DFT results

Within MS0, ordered MnSi0.5Ge1.5 (#38) (remark: not the ground state; doubtful: it includes the strain energy of another functional's geometry) is found to have a formation energy referenced to the I4/mmm phases of MnSi2 and MnGe2 of 21.80 meV per atom.

ordered MnSi1.5Ge0.5 (#38) was studied in HSE12s (remark: doubtful: it includes the strain energy of another functional's geometry), where its formation energy referenced to the I4/mmm phases of MnSi2 and MnGe2 equals 62.97 meV per atom.

MnSiGe (#42) was studied in DFT-LDA, where its formation energy referenced to the I4/mmm phases of MnSi2 and MnGe2 equals 37.63 meV per atom.